Computed values

Ag2CdSnS2Se2 in P1 by GGA-PBEsol → volume 25.5 Å3/atom
SrIn2SnO6, (11-20) film, about 11 Å thick (on the ordered crystal's own axes), with Se for the outermost O by HSE06 hybrid DFT → calculated E_g 2.60 eV
RhGa4Al in I4/mcm, substitutional Sn impurity at the Al site, 1 in 4 by HSE06 hybrid DFT → density of states within about 0.4 eV of the Fermi energy 0.319 states/eV per atom
CsSnSb in C2/m by GGA-PBEsol → Debye temperature derived from elastic moduli 116.5 K